First-principles data

PBEsol predicts that Li2MgSnSe2S2 (space group Pc) has a calculated band gap of 2.08 eV. rVV10 gives Ti6Pt7Al16 (space group Fm-3m) (remark: doubtful: it includes the strain energy of another functional's geometry) a formation energy of -0.74 eV/atom. PBEsol predicts that CdAl4Sb3AsSe (space group Pm) has a calculated band gap of 0.49 eV. LDA predicts that rhombohedral V2O3 has a density of states within about 0.4 eV of the Fermi level of 0.866 states/eV per atom, a spin polarisation near the Fermi level of 41.91 % and a largest spin moment on one atom of 1.042 μB. When it is measured, the ordered moment is 1.2 μB (for V).